DFT results

We ran HSE on H_i near the a-Al2O3/a-Si3N4 interface (host a-Si3N4, depth from interface 2: 2.3 Å, bonded neighbors: 1 N at q = +1, 1 Al and 1 Si at q = -1) (remark: one site in one model; a metastable level; the H stays a proton, with its electrons on the stack's own atoms; this method missed its lab check; includes rebonding) and found that its vertical CTL (0 → +1) referenced to the VBM of a-Si3N4 is 1.23 eV, its E(q = +1, geometry of q = 0) − E(q = +1, relaxed geometry) is 2.50 eV and its mass-weighted atomic displacement on charge capture or emission, ΔQ (+1/0) is 3.8 amu^½ Å.